Calculated properties

[r2SCAN meta-GGA] beta-silicon nitride, (0001) face, d_slab = 5.9 Å (remark: doubtful: it includes the strain energy of another functional's geometry): surface energy = 2.9 J m-2 [lab value: Si3N4 (phase not stated): mean surface energy 1.8 J/m² (powder, clean, not oxidised)]
[r2SCAN meta-GGA] NiAl3 [P21/m], (010) surface, 4.3 Å film (remark: doubtful: it includes the strain energy of another functional's geometry): surface energy = 1.4 J m-2
[r2SCAN meta-GGA] GdO (gadolinium monoxide) [F-43m, cubic], (110) face, d_slab = 7.6 Å (remark: not the ground state): conduction band minimum below the vacuum level = 2.7 eV
[r2SCAN meta-GGA] CoFe, (001) slab, around 8 Å thick, {110} surface in the parent cubic setting, substitutional Ru on the outermost Fe sites: electronic DOS in a window of about ±0.2 eV centered on the Fermi energy = 0.680 states/eV per atom, electron spin polarization in an energy window around E_F = -36.22 %, maximum local spin moment = 2.954 μ_B
[r2SCAN meta-GGA] ordered PbTe0.75Se0.25 [Pmmm, orthorhombic]: Hill shear modulus = 26.68 GPa, E_VRH = 66.58 GPa, Poisson's ratio (Voigt–Reuss–Hill average) = 0.247, longitudinal wave velocity of the polycrystalline aggregate = 3.157 km/s, transverse wave speed c_T in a polycrystalline solid = 1.829 km/s, θ_D from the mean sound velocity = 187.3 K
[DFT (PBEsol)] La4O2Se3S [Pmc21, orthorhombic]: average volume per atom = 24 Å³ per atom
[DFT (PBEsol)] AgBi2S3Br [P21/m]: ΔH_f = -0.4 eV atom⁻¹
[MACE-MPA-0 (machine-learned potential)] Si4C2SnGe [Pm, monoclinic]: ΔH_f = 0.3 eV atom⁻¹
[DFT (PBEsol)] Mg6CdHgZn4O12 [P1, triclinic] (remark: doubtful): direction-averaged hole mass m_h (harmonic mean) = 1.049 m_0
[PBE+D3(BJ)] WMoS2Se2 [P3m1], neutral S vacancy (site 4 of 4), 36-atom cell, from the pure elements: formation energy E_f = 3.6 eV
[PBE+D4] GaAlAs2 [P3m1], (11-20) surface, 8.0 Å film: conduction band minimum below the vacuum level = 3.9 eV
[PET-OMat-S (machine-learned potential)] AgAl [P-6m2], (11-20) surface, 7.4 Å film: surface energy = 0.8 J m-2
[HSE06@PBE] NaBiSSe [R3m, rhombohedral], (11-20) face, d_slab = 8.2 Å: calculated E_gap = 2.3 eV
[DFT (PBE)] Si2GeSn [R3m]: electronic DOS in a window of about ±0.4 eV centered on the Fermi energy = 0.089 states/eV per atom
[DFT (PBEsol)] Al4Ta3NbO16 [Immm, orthorhombic]: average volume per atom = 10 Å³ per atom
[PW91] CoTi, (110) slab, ~8 Å thick, outermost Ti replaced by Mn: electronic DOS in a window of about ±0.2 eV centered on the Fermi energy = 0.780 states/eV per atom, electron spin polarization in an energy window around E_F = -7.83 %, maximum local spin moment = 3.576 μ_B